Simulation summary

With r2SCAN+rVV10 on rev-vdW-DF2 geometries, we obtain for an ordered monolayer of the carboxylic acid C9H18O2 (R-COOH → RCOO* + ½ H2, R = octyl) on pristine Ta-terminated θ-TaN (0001) surface (4.48 molecules per nm², 1 per cell) (remark: this kind of calculation missed its lab check; such changes were mostly too negative; a carboxylate has bent over, and binds through its carbon too) a WF shift vs. uncoated substrate of -2.54 eV.
Calculations on an ordered monolayer of the sulfonic acid C10H5F17O3S (R-SO3H → RSO3* + H*, R = 1H,1H,2H,2H-perfluorodecyl, H* on a surface anion) on bare rutile GeO2(110) (3.74 molecules per nm², 2 per cell) with rev-vdW-DF2 (remark: this kind of calculation missed its lab check; sensitive to the slab's thickness; such changes were mostly too negative) yield a ΔΦ (vacuum level shift, no band bending) of -0.19 eV.
Calculations on an ordered monolayer of the phosphonic acid C12H27O3P (R-PO(OH)2 → RPO3H* + ½ H2, R = dodecyl) on bare Al(111) (4.84 molecules per nm², 1 per cell) with r2SCAN+rVV10 on rev-vdW-DF2 geometries (remark: this kind of calculation missed its lab check; such changes were mostly too negative; a thicker slab binds a little more weakly) yield a WF shift vs. uncoated substrate of -2.24 eV.
With r2SCAN+rVV10 on rev-vdW-DF2 geometries, we obtain for an ordered monolayer of C6H6O (R-OH → RO* + ½ H2, R = phenyl) on bare Ag(111) (4.63 molecules per nm², 2 per cell) (remark: this kind of calculation missed its lab check; such changes were mostly too negative) a WF shift vs. uncoated substrate of 0.01 eV.
With rev-vdW-DF2, we obtain for an ordered monolayer of the carboxylic acid C7HF5O2 (R-COOH → RCOO* + ½ H2, R = pentafluorophenyl) on bare Co(0001) (2.72 molecules per nm², 1 per cell) (remark: this kind of calculation missed its lab check; such changes were mostly too negative) a WF shift vs. uncoated substrate of -0.02 eV.
Calculations on an ordered monolayer of the silanetriol C11H27NO3Si (O-H* + R-Si(OH)3 → O-Si(OH)2R* + H2O, R = 11-aminoundecyl) on OH-terminated α-quartz SiO<sub>2</sub>(0001) with 9.7 geminal OH groups per nm² (4.87 molecules per nm², 1 per cell) with rev-vdW-DF2 (remark: this kind of calculation missed its lab check; such changes were mostly too negative; the silanes aren't cross-linked; includes a rearrangement of the surface) yield a ΔΦ (vacuum level shift, no band bending) of -1.99 eV.
Calculations on an ordered monolayer of the carboxylic acid C12H24O3 (R-COOH → RCOO* + ½ H2, R = 11-hydroxyundecyl) on bare RuAl(110) (3.19 molecules per nm², 2 per cell) with rev-vdW-DF2 (remark: this kind of calculation missed its lab check; r2SCAN+rVV10's magnetism here may be an artefact; such changes were mostly too negative) yield a WF shift vs. uncoated substrate of -1.10 eV.
Calculations on an ordered monolayer of the carboxylic acid C5H10O2 (R-COOH → RCOO* + H*, R = butyl, H* on a surface anion) on unpassivated (110) face of rutile-structured TiO<sub>2</sub> (3.49 molecules per nm², 2 per cell) with r2SCAN+rVV10 on rev-vdW-DF2 geometries (remark: this kind of calculation missed its lab check; sensitive to the slab's thickness; such changes were mostly too negative; protons moved, so the layer isn't quite the equation's product) yield a ΔΦ (vacuum level shift, no band bending) of -1.82 eV.
Calculations on an ordered monolayer of the carboxylic acid C9H18O2 (R-COOH → RCOO* + ½ H2, R = octyl) on bare Nb(110) (4.34 molecules per nm², 1 per cell) with BEEF-vdW on rev-vdW-DF2 geometries (remark: this kind of calculation missed its lab check; such changes were mostly too negative; a carboxylate has bent over, and binds through its carbon too) yield a WF shift vs. uncoated substrate of -1.09 eV.
With r2SCAN+rVV10 on rev-vdW-DF2 geometries, we obtain for an ordered monolayer of the phosphonic acid C12H24F3O3P (R-PO(OH)2 → RPO3H* + ½ H2, R = 12,12,12-trifluorododecyl) on clean Ta(110) single-crystal surface (4.35 molecules per nm², 1 per cell) (remark: this kind of calculation missed its lab check; such changes were mostly too negative) a WF shift vs. uncoated substrate of -0.90 eV.
Calculations on an ordered monolayer of the silanetriol C4H12O3Si (O-H* + R-Si(OH)3 → O-Si(OH)2R* + H2O, R = butyl) on hydroxylated monoclinic HfO2(-111), with 2.3 terminal OH and 2.3 bridging OH per nm² (4.58 molecules per nm², 2 per cell) with BEEF-vdW on rev-vdW-DF2 geometries (remark: this kind of calculation missed its lab check; such changes were mostly too negative; the silanes aren't cross-linked) yield a ΔΦ (vacuum level shift, no band bending) of -0.96 eV.
Calculations on an ordered monolayer of the phosphonic acid C2H7O3P (R-PO(OH)2 → RPO3H* + ½ H2, R = ethyl) on clean Pt(111) single-crystal surface (3.75 molecules per nm², 1 per cell) with r2SCAN+rVV10 on rev-vdW-DF2 geometries (remark: this kind of calculation missed its lab check; such changes were mostly too negative) yield a WF shift vs. uncoated substrate of -1.74 eV.
With optB88-vdW on rev-vdW-DF2 geometries, we obtain for an ordered monolayer of the aminosilane C10H17NSi (O-H* + R-SiMe2(NMe2) → O-SiMe2R* + HNMe2, R = phenyl) on 4H-SiC(0001), with one OH on each top Si atom (3.05 molecules per nm², 2 per cell) (remark: this kind of calculation missed its lab check; on the hexagonally stacked one of this polytype's two terraces; such changes were mostly too negative; the uncoated slab has two close forms, which differ in work function) a ΔΦ (vacuum level shift, no band bending) of -0.35 eV.
Calculations on an ordered monolayer of the carboxylic acid C12H25NO2 (R-COOH → RCOO* + ½ H2, R = 11-aminoundecyl) on uncoated TiN(100) substrate (3.2 molecules per nm², 2 per cell) with optB88-vdW on rev-vdW-DF2 geometries (remark: this kind of calculation missed its lab check; such changes were mostly too negative; noisy by about 0.05 eV) yield a WF shift vs. uncoated substrate of 0.35 eV.
With BEEF-vdW on rev-vdW-DF2 geometries, we obtain for an ordered monolayer of the alcohol C4H10O (R-OH → RO* + H*, R = butyl, H* on a surface anion) on bare wurtzite ZnO(10-10) (2.98 molecules per nm², 1 per cell) (remark: this kind of calculation missed its lab check; such changes were mostly too negative) a ΔΦ (vacuum level shift, no band bending) of -0.40 eV.
Calculations on an ordered monolayer of the carboxylic acid C7H5F9O2 (R-COOH → RCOO* + ½ H2, R = 1H,1H,2H,2H-perfluorohexyl) on clean Ru(0001) single-crystal surface (2.27 molecules per nm², 1 per cell) with BEEF-vdW on rev-vdW-DF2 geometries (remark: this kind of calculation missed its lab check; such changes were mostly too negative) yield a WF shift vs. uncoated substrate of -0.60 eV.
Calculations on an ordered monolayer of the phosphonic acid C2H7O3P (R-PO(OH)2 → RPO3H* + ½ H2, R = ethyl) on clean Ni(111) single-crystal surface (3.85 molecules per nm², 1 per cell) with rev-vdW-DF2 (remark: this kind of calculation missed its lab check; such changes were mostly too negative) yield a WF shift vs. uncoated substrate of -1.15 eV.
With BEEF-vdW on rev-vdW-DF2 geometries, we obtain for an ordered monolayer of the phosphonic acid C18H39O3P (R-PO(OH)2 → RPO3* + H2, R = octadecyl) on clean Au(111) single-crystal surface (4.58 molecules per nm², 1 per cell) (remark: this kind of calculation missed its lab check; such changes were mostly too negative; without the herringbone reconstruction) a WF shift vs. uncoated substrate of 0.28 eV.
With rev-vdW-DF2, we obtain for an ordered monolayer of the sulfonic acid C18H38O3S (R-SO3H → RSO3* + H*, R = octadecyl, H* on a surface anion) on uncoated MgO(100) substrate (3.79 molecules per nm², 1 per cell) (remark: this kind of calculation missed its lab check; such changes were mostly too negative) a ΔΦ (vacuum level shift, no band bending) of 0.84 eV.
With BEEF-vdW on rev-vdW-DF2 geometries, we obtain for an ordered monolayer of the sulfonic acid C4H10O3S (R-SO3H → RSO3* + H*, R = butyl, H* on a surface anion) on unpassivated (010) face of β-Ga<sub>2</sub>O<sub>3</sub> (2.91 molecules per nm², 2 per cell) (remark: this kind of calculation missed its lab check; such changes were mostly too negative) a ΔΦ (vacuum level shift, no band bending) of -0.43 eV.
With optB88-vdW on rev-vdW-DF2 geometries, we obtain for an ordered monolayer of the amine C12H27N (R-NH2 → RNH2*, R = dodecyl) on bare NiAl(110) (4.33 molecules per nm², 1 per cell) (remark: this kind of calculation missed its lab check; such changes were mostly too negative; noisy by about 0.05 eV) a WF shift vs. uncoated substrate of -2.91 eV.
With optB88-vdW on rev-vdW-DF2 geometries, we obtain for an ordered monolayer of the phosphonic acid C6H2F5O3P (R-PO(OH)2 → RPO3H* + ½ H2, R = pentafluorophenyl) on clean Cu(100) single-crystal surface (2.63 molecules per nm², 1 per cell) (remark: this kind of calculation missed its lab check; such changes were mostly too negative; noisy by about 0.05 eV) a WF shift vs. uncoated substrate of -0.12 eV.
Calculations on an ordered monolayer of the thiol C7H8S (R-SH → RS* + H*, R = benzyl, H* on a surface anion) on uncoated AlN(10-10) substrate (4.32 molecules per nm², 2 per cell) with r2SCAN+rVV10 on rev-vdW-DF2 geometries (remark: this kind of calculation missed its lab check; such changes were mostly too negative) yield a ΔΦ (vacuum level shift, no band bending) of -0.26 eV.
With r2SCAN+rVV10 on rev-vdW-DF2 geometries, we obtain for an ordered monolayer of the amine C8H19N (R-NH2 → RNH2*, R = octyl) on bare Ir(111) (4.49 molecules per nm², 2 per cell) (remark: this kind of calculation missed its lab check; such changes were mostly too negative) a WF shift vs. uncoated substrate of -3.44 eV.